First-principles data

Fe5Co2Ni3 [No. 10] was studied in LDA, where its magnetic moment equals 1.77 μB per atom.